DFT results

*CH3NH → *CH2NH + *H over Mo(321); harmonic transition-state theory on RPBE//rev-vdW-DF2; log10 of the forward rate constant in s⁻¹ (200 °C) 7.4; log10 of the forward rate constant in s⁻¹ (300 °C) 8.3; log10 of the forward rate constant in s⁻¹ (400 °C) 9.0; log10 of the backward rate constant in s⁻¹ (300 °C, per site at unit coverages) 7.8
the reaction SiF3* → SiF2* + F* on Rh(111); harmonic transition-state theory on rev-vdW-DF2 (remark: this method missed its lab check on barriers); log10 of the forward rate constant in s⁻¹ (200 °C) -1.2; log10 of the forward rate constant in s⁻¹ (300 °C) 1.3; log10 of the forward rate constant in s⁻¹ (400 °C) 3.0; log10 of the backward rate constant in s⁻¹ (300 °C, per site at unit coverages) 9.7
reaction Ru(C6H6)(chd)* + O* → Ru(C6H6)* + cyclo[CH(O)CH2CH2CHCHCH]* on Ru(10-15), chd: 1,3-cyclohexadiene; harmonic transition-state theory on optB88-vdW//rev-vdW-DF2 (remark: the same calculation in rev-vdW-DF2 missed its lab check on barriers; only an estimate, as no saddle converged); log10 of the forward rate constant in s⁻¹ (200 °C, per site at unit coverages) -5.6; log10 of the forward rate constant in s⁻¹ (300 °C, per site at unit coverages) -2.2; log10 of the forward rate constant in s⁻¹ (400 °C, per site at unit coverages) 0.2; log10 of the backward rate constant in s⁻¹ (300 °C, per site at unit coverages) -9.7
the reaction Ir(cyclo[CCHCHCHCH])(cod)* → Ir(cod)* + cyclo[CCHCHCHCH]* on Ir(111), cod: 1,5-cyclooctadiene; harmonic transition-state theory on rev-vdW-DF2 (remark: this method missed its lab check on barriers; the saddle has no imaginary mode on a rigid slab); log10 of the forward rate constant in s⁻¹ (200 °C) 6.7; log10 of the forward rate constant in s⁻¹ (300 °C) 7.9; log10 of the forward rate constant in s⁻¹ (400 °C) 8.7; log10 of the backward rate constant in s⁻¹ (300 °C, per site at unit coverages) 11.5
elementary step AlBrCl3* + * → AlCl3* + Br* on Al3Ta(110) with Al termination; harmonic transition-state theory on RPBE//rev-vdW-DF2; log10 of the forward rate constant in s⁻¹ (200 °C) 12.1; log10 of the forward rate constant in s⁻¹ (300 °C) 12.1; log10 of the forward rate constant in s⁻¹ (400 °C) 12.1; log10 of the backward rate constant in s⁻¹ (300 °C, per site at unit coverages) 7.7
the reaction SiCl2I* → SiCl2* + I* on Si-terminated hexagonal MoSi2(10-11); harmonic transition-state theory on RPBE//rev-vdW-DF2 (remark: the surface itself rearranges); log10 of the forward rate constant in s⁻¹ (200 °C) 11.8; log10 of the forward rate constant in s⁻¹ (300 °C) 12.0; log10 of the forward rate constant in s⁻¹ (400 °C) 12.1; log10 of the backward rate constant in s⁻¹ (300 °C, per site at unit coverages) 5.2